* amorphous indium gallium zinc oxide with an atomic ratio of In:Ga:Zn = 3:1:1, In atom (bonded to 6 O; 3.21 Å from the defect) at an O vacancy (charge +2; the missing O was bonded to 2 In and 1 Ga; nearest metals Ga at 1.7 Å, In at 2.1 Å, In at 2.3 Å, In at 3.2 Å and Ga at 3.3 Å): LAK on r2SCAN geometries (remark: such values missed their lab check, which had only other elements; a learned potential made the glass) ¹¹⁵In quadrupolar coupling constant C_Q -98 MHz
* indium gallium oxide (amorphous, 2 In per 1 Ga), In atom (bonded to 6 O; 3.82 Å from the defect) at interstitial H (charge +1; as a hydroxyl; nearest metals In at 2.5 Å, In at 2.7 Å, Ga at 2.7 Å, In at 2.7 Å and In at 2.9 Å): HSE06 on r2SCAN geometries (remark: such values missed their lab check, which had only other elements; a learned potential made the glass) ¹¹⁵In quadrupolar coupling constant C_Q 149 MHz